First-principles data

an SnS-type monolayer of SnSiSeTe (Si and Se above, Sn and Te below), second-lowest form kept from a search in a 2×2 cell, on the polar form's lattice, space group P1 | r2SCAN+rVV10 (remark: not checked against measurements; only roughly relaxed, and may have returned to the polar or another known form) | absolute potential difference between the vacua on its two sides: 0.55 V | thickness t between the top and bottom planes of atoms: 3.54 Å
magnesium zinc selenide MgZnSe$_2$ (P$\bar{4}$m2), Ca substituting for Mg, an ordered alloy | DD-RSH-CAM (remark: a charge may not be stable) | E(2+/0) - E$_{VBM}$: 0.24 eV | E$_{CBM}$ - E(2+/0): 3.51 eV